crystal & symmetry & system & method & remark & oxygen 1s core-electron binding energy minus its value at the same site in the defect-free lattice [eV] & O 1s core-level shift with respect to the site-averaged pristine bulk value [eV] & initial-state term of ΔEB(O 1s) (defective minus perfect crystal, same site) [eV] & final-state contribution to the O 1s core-level shift relative to the same site in the perfect crystal [eV] \\
\hline
InGaZnO₄ & P2/m & Hf_In-V_In, Ga and Zn ordered in rows, charge -2, on the In site with 6 O at 2.15 to 2.21 Å and the In site with 6 O at 2.17 to 2.23 Å, atom: O with 1 Zn at 1.88 Å and 2 In at 2.06 Å, 2.4 Å from the defect & r2SCAN ΔSCF & such values missed their lab check & -1.56 & -1.80 & -1.69 & 0.13 \\